DFT results

1. Cl_O in low-density a-InGaZnO4 (5.24 g/cm³), at an O site originally bonded to Ga at 1.82 Å, In at 2.15 Å, In at 2.19 Å: r²SCAN (remark: a learned potential made the glass; not checked against measurements; one site in one model; in a larger cell the conduction band may take its electrons; includes a lasting rearrangement of the glass) (−/+) transition level below the conduction band -0.61 eV